HSE06 ΔSCF on r2SCAN geometries run on a-GaZnO (Ga:Zn = 2:1), O atom (of a hydroxyl; neighbours Ga at 1.99 Å (which has 5 O), Ga at 2.01 Å (5 O); H at 0.966 Å; 0.97 Å from the defect) at interstitial H (charge -1; as a hydroxyl; nearest metals Ga at 2.5 Å, Ga at 2.5 Å, Ga at 2.6 Å, Ga at 3.0 Å and Ga at 3.1 Å) (remark: a learned potential made the glass; metals trap two of the electrons; includes a lasting rearrangement of the glass; without the cell's charged background, about 0.2 eV higher per unit of positive charge) finished: O 1s core-level binding energy shift relative to the O average in the defect-free film = 0.48 eV
HSE06 ΔSCF on r2SCAN+rVV10 geometries run on hydroxylated wurtzite ZnO(0001) (5.6 bridging OH/nm²), O atom (in C2H7OSn; bonded to H and Sn, and to Zn of the surface; donating an H bond to O) of the adsorbed product of the step O-SnMe3* + H2O → O-SnMe2(OH)* + CH4 (earlier: SnMe4 binds at O-H and loses Me as CH4), surface concentration Γ = 0.92 nm⁻² (remark: not checked against measurements; the slab has an unscreened polarization field; the product may have lower forms) finished: O 1s binding energy shift relative to O bonded to 2 H in gas-phase H2O = -5.46 eV
HSE06 ΔSCF on r2SCAN geometries run on amorphous InGaZnO4 of low density (5.53 g/cm³), O atom (neighbours Ga at 1.86 Å (which has 5 O), Zn at 2.08 Å (5 O), In at 2.25 Å (5 O); 3.36 Å from the defect) at an O vacancy with one H 3.2 Å away (charge -1; as H on metal; the missing O was bonded to 3 In and 1 Ga; the metals nearest to the vacant site are Zn at 1.4 Å, In at 1.8 Å, In at 2.3 Å, Ga at 3.0 Å and Ga at 3.5 Å) (remark: not checked against measurements; a learned potential made the glass; metals trap two of the electrons, and in HSE06 such forms are almost never as stable as charge +1; includes a lasting rearrangement of the glass; without the cell's charged background, about 0.2 eV higher per unit of positive charge) finished: O 1s core-level binding energy shift relative to the O average in the defect-free film = -1.30 eV
LAK ΔSCF on r2SCAN geometries run on amorphous In-Ga oxide (In:Ga = 3:1), O atom (of a hydroxyl; neighbours In at 2.21 Å (which has 5 O), In at 2.24 Å (6 O), In at 2.25 Å (6 O); H at 0.970 Å; 0.97 Å from the defect) at an O vacancy holding two H (charge +2; as one H on metal and a hydroxyl; the missing O was bonded to 3 In and 1 Ga; nearest metals In at 2.1 Å, Ga at 2.2 Å, In at 2.2 Å, In at 2.5 Å and In at 3.4 Å) (remark: a learned potential made the glass; without the cell's charged background, about 0.2 eV higher per unit of positive charge) finished: O 1s core-level binding energy shift relative to the O average in the defect-free film = 2.34 eV
HSE06 ΔSCF on r2SCAN geometries run on a-InZnO (In:Zn = 2:1), O atom (of a hydroxyl; neighbours In at 2.25 Å (which has 6 O), In at 2.26 Å (5 O), In at 2.39 Å (6 O); H at 0.988 Å; 0.99 Å from the defect) at interstitial H (charge -1; as a hydroxyl; nearest metals In at 2.6 Å, In at 2.8 Å, In at 2.8 Å, In at 2.8 Å and In at 3.2 Å) (remark: a learned potential made the glass; it may ionize in a larger cell; metals trap two of the electrons, and in HSE06 such forms are almost never as stable as charge +1; includes a lasting rearrangement of the glass; without the cell's charged background, about 0.2 eV higher per unit of positive charge) finished: O 1s core-level binding energy shift relative to the O average in the defect-free film = 0.95 eV
r2SCAN ΔSCF run on a-In–Ga–Zn–O with cation ratio In:Ga:Zn = 3:1:1, O atom (neighbours Ga at 1.90 Å (which has 4 O), In at 2.15 Å (5 O), In at 2.32 Å (6 O), In at 2.32 Å (6 O); 2.04 Å from the defect) at an O vacancy (charge +2; the missing O was bonded to 2 In and 1 Ga; nearest metals Ga at 1.8 Å, In at 2.0 Å, In at 2.5 Å, In at 3.4 Å and Zn at 3.5 Å) (remark: not checked against measurements; a learned potential made the glass; includes a lasting rearrangement of the glass; without the cell's charged background, about 0.2 eV higher per unit of positive charge) finished: O 1s core-level binding energy shift relative to the O average in the defect-free film = 0.68 eV
r2SCAN ΔSCF run on a-InGaO (In:Ga = 1:2), O atom (neighbours Ga at 1.84 Å (which has 5 O), Ga at 1.90 Å (5 O), In at 2.12 Å (6 O)), undefected host, quenched structure no. 4 (remark: not checked against measurements; a learned potential made the glass) finished: O 1s core-level binding energy shift relative to the O average in the defect-free film = -0.26 eV
HSE06 ΔSCF on r2SCAN geometries run on a-GaZnO (Ga:Zn = 1:5), O atom (neighbours Zn at 1.95 Å (which has 4 O), Zn at 1.97 Å (4 O), Zn at 2.01 Å (4 O), Ga at 2.05 Å (3 O); 2.4 Å from the defect) at an O vacancy holding one H (charge -1; as H on metal; the missing O was bonded to 2 Ga and 1 Zn; nearest metals Ga at 1.4 Å, Ga at 1.6 Å, Zn at 1.7 Å, Zn at 3.2 Å and Zn at 3.3 Å) (remark: not checked against measurements; a learned potential made the glass; it may ionize in a larger cell; metals trap two of the electrons, and in HSE06 such forms are almost never as stable as charge +1; without the cell's charged background, about 0.2 eV higher per unit of positive charge) finished: O 1s core-level binding energy shift relative to the O average in the defect-free film = -0.38 eV
r2SCAN ΔSCF run on amorphous Ga-Zn oxide (Ga:Zn = 5:1), O atom (of a hydroxyl; neighbours Ga at 1.86 Å (which has 4 O), Ga at 1.89 Å (4 O); H at 1.001 Å; 1.0 Å from the defect) at an O vacancy holding two H (charge +2; as one H on metal and a hydroxyl; the missing O was bonded to 3 Ga; nearest metals Ga at 1.6 Å, Ga at 2.6 Å, Ga at 3.0 Å, Ga at 3.3 Å and Ga at 3.3 Å) (remark: a learned potential made the glass; without the cell's charged background, about 0.2 eV higher per unit of positive charge) finished: O 1s core-level binding energy shift relative to the O average in the defect-free film = 1.65 eV
PBEsol ΔSCF on r2SCAN+rVV10 geometries run on a-HfO2 with F coverage of 6.7 nm⁻², O atom (bonded to N, and to Hf of the surface) of intact adsorbed N2O, surface concentration Γ = 0.84 nm⁻² (remark: not checked against measurements; one small patch, and a learned potential made the glass; the surface is metastable, as it has a lower form) finished: chemical shift ΔEb of the oxygen 1s binding energy relative to oxygen bonded to nitrogen in N2O vapour = -0.16 eV
PBEsol ΔSCF on HSE06 geometries run on model structure 2 for the SiO2-on-Si(001) system, O atom (bonded to 2 Si at 1.64 to 1.65 Å with an angle of 163°; 3.8 Å from the defect's centre; 2.4 Å into the amorphous SiO2 from the other interface) at interstitial H (charge +1; 5.4 Å into the amorphous SiO2 from the interface) in a stack (remark: atoms' shifts narrowly missed their lab check; one small model of the interface) finished: O 1s binding energy shift with respect to the same atom without the defect = 0.59 eV, O 1s chemical shift due to initial-state effects, relative to the same atom in the defect-free system = 0.61 eV, final-state (screening) contribution to the O 1s binding energy shift relative to the same atom in the defect-free structure = -0.02 eV
HSE06 ΔSCF on r2SCAN geometries run on amorphous In2O3, O atom (neighbours In at 2.00 Å (which has 4 O), In at 2.13 Å (6 O), In at 2.14 Å (6 O); 2.74 Å from the defect) at an O vacancy (charge +2; the missing O was bonded to 4 In; nearest metals In at 2.3 Å, In at 2.5 Å, In at 2.5 Å, In at 2.7 Å and In at 3.7 Å) (remark: not checked against measurements; a learned potential made the glass; without the cell's charged background, about 0.2 eV higher per unit of positive charge) finished: O 1s core-level binding energy shift relative to the O average in the defect-free film = 0.31 eV
r2SCAN ΔSCF run on amorphous In-Ga-Zn oxide (In:Ga:Zn = 3:2:1), O atom (neighbours Ga at 1.84 Å (which has 5 O), Ga at 1.87 Å (5 O), Zn at 1.94 Å (5 O); 2.4 Å from the defect) at interstitial H (charge -1; as H on metal; nearest metals In at 1.8 Å, Ga at 2.5 Å, Zn at 2.7 Å, In at 3.0 Å and Ga at 3.1 Å) (remark: not checked against measurements; a learned potential made the glass; usually not the lowest form at this charge; without the cell's charged background, about 0.2 eV higher per unit of positive charge) finished: O 1s core-level binding energy shift relative to the O average in the defect-free film = -0.46 eV
r2SCAN ΔSCF on HSE06+D3(BJ) geometries run on monolayer WSe2 capped with amorphous HfO2, O atom (bonded to 3 Hf at 2.00 to 2.20 Å; 1.1 Å from the defect's centre; 3.4 Å into the amorphous HfO2 from the interface) at an O vacancy (charge +2; 4.2 Å into the amorphous HfO2 from the interface) in a stack (remark: atoms' shifts narrowly missed their lab check; one small model of the interface; atoms move off their sites) finished: O 1s binding energy shift with respect to the same atom without the defect = 1.47 eV
r2SCAN ΔSCF run on β-Ga2O3 in C2/m, No. 12, Ge_Ga–In_Ga pair, charge +1, on the Ga site with 4 O at 1.84 to 1.87 Å and the Ga site with 6 O at 1.94 to 2.07 Å, atom: O with 1 Ge at 1.76 Å, 1 Ga at 1.87 Å and 1 In at 2.13 Å, 1.8 Å from the defect (remark: such values missed their lab check) finished: O 1s binding energy shift with respect to the corresponding site in the pristine bulk = 1.03 eV, O 1s core-level binding energy shift relative to the average over O sites in the perfect crystal = 1.15 eV, initial-state contribution to the O 1s core-level shift relative to the same site in the perfect crystal = 1.01 eV, final-state contribution to the O 1s core-level shift relative to the same site in the perfect crystal = 0.02 eV
LAK ΔSCF on r2SCAN geometries run on a-GaZnO (Ga:Zn = 1:1), O atom (neighbours Zn at 1.88 Å (which has 4 O), Zn at 1.96 Å (4 O), Zn at 1.97 Å (4 O), Zn at 2.04 Å (3 O); 3.03 Å from the defect) at interstitial H (charge -1; as H on metal; nearest metals Zn at 1.6 Å, Ga at 2.1 Å, Ga at 2.4 Å, Zn at 3.0 Å and Zn at 3.1 Å) (remark: not checked against measurements; a learned potential made the glass; usually not the lowest form at this charge; without the cell's charged background, about 0.2 eV higher per unit of positive charge) finished: O 1s core-level binding energy shift relative to the O average in the defect-free film = -0.48 eV
HSE06 ΔSCF run on o-Hf0.5Zr0.5O2(100) on a-SiO2, O atom (bonded to 2 Si at 1.70 to 1.75 Å, 1 Zr at 2.33 Å and 1 Hf at 2.59 Å; 2.3 Å from the defect's centre; 0.2 Å into the amorphous SiO2 from the interface) at an O vacancy (charge 0; 0.4 Å into the orthorhombic Hf0.5Zr0.5O2 from the interface) in a stack (remark: atoms' shifts narrowly missed their lab check; one small model of the interface; the alloy is an ordered stand-in; includes this model's interface dipole) finished: O 1s core-level shift vs. the average line in pristine orthorhombic Hf0.5Zr0.5O2 = 2.09 eV
HSE06 ΔSCF on r2SCAN geometries run on a-In–Ga–Zn–O with cation ratio In:Ga:Zn = 2:3:1, O atom (of a hydroxyl; neighbours Ga at 2.18 Å (which has 5 O), In at 2.21 Å (6 O), In at 2.45 Å (4 O); H at 0.971 Å; 0.97 Å from the defect) at interstitial H (charge -1; as a hydroxyl; nearest metals Ga at 2.5 Å, In at 2.7 Å, Ga at 2.9 Å, In at 2.9 Å and Ga at 3.1 Å) (remark: a learned potential made the glass; metals trap two of the electrons, and in HSE06 such forms are almost never as stable as charge +1; without the cell's charged background, about 0.2 eV higher per unit of positive charge) finished: O 1s core-level binding energy shift relative to the O average in the defect-free film = 0.71 eV
HSE06 ΔSCF on r2SCAN geometries run on a-InZnO (In:Zn = 5:1), O atom (neighbours Zn at 2.06 Å (which has 4 O), In at 2.17 Å (5 O), In at 2.22 Å (6 O), In at 2.33 Å (5 O); 2.49 Å from the defect) at an O vacancy (charge 0; the missing O was bonded to 3 In and 1 Zn; nearest metals In at 2.1 Å, Zn at 2.1 Å, In at 2.1 Å, In at 2.4 Å and In at 3.8 Å) (remark: not checked against measurements; a learned potential made the glass; it may ionize in a larger cell) finished: O 1s core-level binding energy shift relative to the O average in the defect-free film = 0.33 eV
PBEsol ΔSCF on r2SCAN+rVV10 geometries run on α-cristobalite SiO2 (101) with silanol number αOH = 4.9 nm⁻² (single silanols), O atom (in C2H5OSb; bonded to C and Sb) of the adsorbed product of the step O-Sb(OEt)2* + H → O-Sb(OEt)* + EtOH (earlier: Sb(OEt)3 binds at O-H and loses OEt as EtOH), surface concentration Γ = 0.61 nm⁻² (remark: not checked against measurements; the product may have lower forms; less sure, as electrons probably drifted into a level that the hole pulls down) finished: core-level O 1s binding-energy shift (relative to O bonded to C and Sb in gaseous Sb(OEt)3) = -0.19 eV
HSE06 ΔSCF run on HfO2/SiO2 on a (110)-oriented silicon substrate, O atom (bonded to 1 Si at 1.63 Å and 1 Hf at 1.91 Å with an angle of 163°; 5.1 Å from the defect's centre; at the SiO2/HfO2 interface nearest the channel's lower face) at interstitial H (charge -1; 0.6 Å into the amorphous SiO2 from the SiO2/HfO2 interface nearest the channel's lower face) in a stack (remark: atoms' shifts narrowly missed their lab check; one small model of the interface) finished: ΔBE of O 1s (reference: mean line inside the a-SiO2 on top of the channel, defect absent) = -0.84 eV
LAK ΔSCF on r2SCAN geometries run on amorphous In-Zn oxide (In:Zn = 1:5), O atom (neighbours Zn at 1.89 Å (which has 3 O), Zn at 1.94 Å (4 O), Zn at 1.98 Å (4 O), Zn at 2.00 Å (4 O); 3.04 Å from the defect) at an O vacancy (charge +2; the missing O was bonded to 1 In and 3 Zn; nearest metals Zn at 2.4 Å, Zn at 2.5 Å, Zn at 2.7 Å, Zn at 3.1 Å and In at 3.1 Å) (remark: not checked against measurements; a learned potential made the glass; includes a lasting rearrangement of the glass; without the cell's charged background, about 0.2 eV higher per unit of positive charge) finished: O 1s core-level binding energy shift relative to the O average in the defect-free film = 0.48 eV
HSE06 ΔSCF run on a-HfO2-coated a-Al2O3, O atom (bonded to 1 Al at 1.71 Å and 1 Hf at 1.95 Å with an angle of 152°; 3.2 Å from the defect's centre; 0.4 Å into the amorphous HfO2 from the interface) at an O vacancy with added F (charge +1; 0.1 Å into the amorphous Al2O3 from the interface) in a stack (remark: atoms' shifts narrowly missed their lab check; one small model of the interface; includes a wider rearrangement of the stack; atoms move off their sites) finished: oxygen 1s binding energy minus its average over the interior of the amorphous HfO2 lacking the defect = -0.55 eV
PBEsol ΔSCF on r2SCAN+rVV10 geometries run on clean GaN(10-10) surface, O atom (bonded to C, and to Ga of the surface) of intact adsorbed acetylacetone (enol), surface concentration Γ = 1.01 nm⁻² (remark: not checked against measurements; at best metastable, as a reacted form is lower) finished: ΔBE(O 1s) relative to gas-phase acacH (O bonded to C) = -0.52 eV
HSE06 ΔSCF on r2SCAN geometries run on HfSiO4 in I41/amd, B on Si's site next to a vacancy of O, charge +1, atom: O with 1 B at 1.38 Å and 2 Hf at 2.21 to 2.40 Å, 1.4 Å from the defect (remark: such values missed their lab check) finished: O 1s binding energy shift with respect to the pristine bulk = 0.40 eV
PBEsol ΔSCF on r2SCAN+rVV10 geometries run on bare θ-TaN(0001), ending in Ta, O atom (in C2H3O; bonded to C, and to 3 Ta of the surface) of reacted acetic acid (split into C2H3O (on Ta), O (on Ta) and H (on Ta)), surface concentration Γ = 1.12 nm⁻² (remark: not checked against measurements; the surface is metastable, as it has a lower form; other products may be lower) finished: O 1s binding energy shift relative to O bonded to C in gas-phase AcOH (work function of the adsorbate-free surface added) = -0.63 eV
PBEsol ΔSCF on r2SCAN geometries run on MgO, F_O–F_O pair, charge 0, atom: O with 6 Mg at 2.04 to 2.17 Å, 3.4 Å from the defect (remark: such values missed their lab check) finished: O 1s binding energy shift with respect to the pristine bulk = -0.49 eV
PBEsol ΔSCF on r2SCAN+rVV10 geometries run on bare Co(0001), O atom (bonded to 2 H, and to Co of the surface) of intact adsorbed H2O, coverage 1.19 per nm² (remark: not checked against measurements) finished: XPS chemical shift of O 1s vs. O bonded to 2 H in H2O(g) (adsorbate-free surface work function added) = -1.62 eV
PBEsol ΔSCF on HSE06 geometries run on amorphous HfO2 on amorphous InGa3Zn2O8, O atom (bonded to 3 Ga at 1.86 to 1.87 Å; 2.9 Å from the defect's centre; 3.3 Å into the amorphous InGa3Zn2O8 from the interface) at an O vacancy with added F (charge +1; 1.1 Å into the amorphous InGa3Zn2O8 from the interface) in a stack (remark: atoms' shifts narrowly missed their lab check; one small model of the interface; includes a wider rearrangement of the stack) finished: oxygen 1s binding energy minus its average over the interior of the amorphous InGa3Zn2O8 lacking the defect = 0.75 eV, initial-state (IS) core-level shift ΔEIS of O 1s, with the mean binding energy inside the defect-free amorphous InGa3Zn2O8 taken as zero = 0.47 eV, core-hole screening part of the oxygen 1s XPS peak shift from the mean position inside the defect-free amorphous InGa3Zn2O8 layer = 0.28 eV
PBEsol ΔSCF on r2SCAN geometries run on 4H-CSi, Mg_Si–O_i pair, 4H polytype, charge -2, on the Si site with 4 C at 1.88 to 1.89 Å and the C site with 4 Si at 1.88 to 1.90 Å, atom: O with 1 C at 1.42 Å, 1 Si at 1.60 Å and 1 Mg at 1.89 Å, part of the defect (remark: such values missed their lab check; less sure, as charge may have moved towards the hole) finished: O 1s core-level binding energy shift relative to substitutional O on the C site in charge state +2 = -3.04 eV
HSE06 ΔSCF on r2SCAN geometries run on alpha-Al2O3 in R-3c, No. 167, La_Al–Mg_Al pair, charge -1, atom: O with 2 Al at 1.78 to 1.89 Å, 1 Mg at 2.00 Å and 1 La at 2.12 Å, 2.0 Å from the defect (remark: such values missed their lab check) finished: O 1s binding energy shift with respect to the pristine bulk = -1.41 eV
HSE06 ΔSCF run on amorphous Al2O3 on β-Ga2O3(-201), O atom (bonded to 3 Al at 1.77 to 1.82 Å; 2.3 Å from the defect's centre; 2.8 Å into the amorphous Al2O3 from the interface) at an O vacancy (charge +1; spin moment 1 μB; 4.4 Å into the amorphous Al2O3 from the interface) in a stack (remark: atoms' shifts narrowly missed their lab check; one small model of the interface; the glass has partly ordered; the mean of any spin-split line) finished: O 1s binding energy shift with respect to the same atom without the defect = 0.91 eV